Calculations on HfCl4 over fluorinated c-Y2O3(111) (bixbyite, 9.3 F per nm²) (coverage 0.52 × 10¹⁴ cm⁻², molecular state) with r2SCAN+rVV10 (remark: one of several forms of this termination) yield a d_min(Cl_ads-Y_surf) of 2.83 Å, a d_min(Hf_ads-O_surf) of 1.91 Å and a largest change in Hf-Cl bond length on adsorption of 0.206 Å.